Within r2SCAN, the Σ3 (111)[1-10] symmetric tilt grain boundary in fcc Rh (pulled along its normal at 0 K with the lateral lattice held, 12-site bicrystal 2.7 Å across at its narrowest with boundaries 13 Å apart, 450 eV cutoff, strain counted from the clean bicrystal's length) is found to have a distance between the Rh-Rh neighbours that the load stretches most (at the highest stress) of 3.02 Å, a radius of the largest void, to the nearest nucleus (at the highest stress) of 2.0 Å and a largest lateral slip between neighbouring atoms (at the highest stress) of 0.0 Å.